Calculations on gaseous GaH(OH)⁻ (anion of: hydrido(hydroxo)gallium) with ωB97M-V//ωB97X-D3(BJ) yield a ground-state spin multiplicity (2S + 1) of 1.